DFT results

| Crystal | Method | Height of Hf above the clean surface's top atoms [Å] | Displacement of Hf from the lattice site [Å] | Distance from Hf to the nearest Ni [Å] | Distance from Hf to the nearest Al [Å] | Bader charge of Hf [e] | Largest displacement of a host atom [Å] |
|---|---|---|---|---|---|---|---|
| Hf-substituted NiAl(100) (Al-terminated, one Al → Hf, site depth 2.9 Å) | rev-vdW-DF2 | -2.80 | 0.06 | 2.57 | 2.92 | 1.31 | 0.15 |